Computed values

## SnS in P41212
r2SCAN+rVV10 results
formation energy: -0.51 eV per atom
expt.: SnS (Pnma): formation enthalpy = -100 kJ/mol, or -0.5182 eV/atom (298 K)